Computed values

Experiment gives In2O3 (Ia-3) an electron affinity of 4.5 eV. When the (0001) rh-In2O3 surface (7.3 Å film) is calculated with PBEsol, the electron affinity is 5.2 eV.

We ran PBEsol on the (11-20) AsI2KSr2 surface (#187) (4.5 Å film) and found that its electron affinity is 2.3 eV.

We ran HSE06 on a neutral Te vacancy in a sheet of WSeTe (36-atom cell) (remark: doubtful) and found that its electron affinity is 3.7 eV.

We ran HSE06@PBE on the (100) surface of KMgBi (P4/nmm) (12.2 Å film) and found that its electron affinity is 2.9 eV.

When the (11-20) GaInSb2 surface (#156) (8.9 Å film) is calculated with PW91, the electron affinity is 3.9 eV.

When the (010) Pb5S4Se surface (#71) (8.9 Å film) is calculated with LDA, the electron affinity is 3.9 eV.

When the (001) surface of SrCrO4 (P21/c) (10.3 Å film) is calculated with PBE (remark: doubtful), the electron affinity is 5.0 eV.

We ran r2SCAN+D3(BJ) on a sheet of As (Cmce) (5 layers) and found that its electron affinity is 4.2 eV.